Computed values

Calculations on a neutral potassium-site vacancy (V<sub>K</sub>) in RuNbK<sub>2</sub>O<sub>6</sub> (space group Fm-3m) (30-atom cell, from the pure elements) with r2SCAN+rVV10 yield a formation energy of 4.20 eV.

Calculations on a neutral interstitial lithium atom (Li<sub>i</sub>) in MnHf<sub>2</sub>Ba<sub>3</sub>O<sub>9</sub> (space group P-3m1) (30-atom cell) with r2SCAN+rVV10 yield a M<sub>tot</sub> per cell of 7 Bohr magnetons and a largest single-site spin moment (m<sub>max</sub>) of 3.397 Bohr magnetons.

With r2SCAN+D4, we obtain for a two-dimensional structure of GaCl (space group C2/m) (1 layer) a VBM depth below vacuum of 4.88 eV.

With r²SCAN, we obtain for Sr substituting for K (next to 4 F and 2 H) in K2HF (space group P4/mmm) (1 in 16) a ΔE<sub>sub</sub> of 0.94 eV.

With r2SCAN+SOC, we obtain for the (100) surface of Pt7Ag5 (space group P2/m) (5.9 Å film) a work function φ of 5.16 eV.

Calculations on a (100)-oriented SnMg<sub>2</sub>SiAs<sub>4</sub> surface (space group I-4) (12.0 Å film) with HSE06 yield a computed min. direct gap of 1.462 eV.

Calculations on K2LiGaP2 (space group Ibam) with PET-OMAD-S (machine-learned potential) yield a VRH shear modulus G of 20.92 GPa, a Young's modulus (Voigt–Reuss–Hill average) of 50.17 GPa, a highest Γ-point phonon frequency of the simulation cell of 361.1 cm⁻¹, a ν<sub>VRH</sub> of 0.199, a polycrystalline longitudinal sound velocity of 4.587 km s⁻¹ and a transverse sound velocity v<sub>t</sub> of the polycrystalline aggregate of 2.812 km s⁻¹.

With r²SCAN, we obtain for a (110)-oriented Pd<sub>8</sub>Si<sub>2</sub>P surface (space group C2/m) (11.6 Å film) a mean nearest-neighbour distance of 2.370 angstrom, a film thickness t from the outermost nuclear positions of 11.09 angstrom and a smallest interatomic separation of 2.308 angstrom.

With r²SCAN, we obtain for Ba2Ag3In6 (space group P-62m) a formation energy per atom of -0.37 eV/atom.

Calculations on RhAg2F8 (space group C2/m) with PBEsol yield a mean density of states in a window of roughly ±0.4 eV centred on E<sub>F</sub> of 0.642 states/eV per atom, a spin polarization around the Fermi energy of -32.58 %, a VRH shear modulus G of 10.37 GPa, a Young's modulus (Voigt–Reuss–Hill average) of 28.38 GPa, a largest single-site spin moment (m<sub>max</sub>) of 0.771 Bohr magnetons and a ν<sub>VRH</sub> of 0.368.

Calculations on a (10-10)-oriented CuFe<sub>3</sub>Sc<sub>2</sub> surface (space group P6<sub>3</sub>/mmc) (4.2 Å film) with MACE-MPA-0 (machine-learned potential) yield a surface energy per unit area of 1.65 J/m².

Calculations on a neutral O vacancy (site 3 of 3) in keatite (SiO2) (space group P43212) (36-atom cell, O-rich) with MACE-MPA-0 (machine-learned potential) yield a formation energy of 5.86 eV.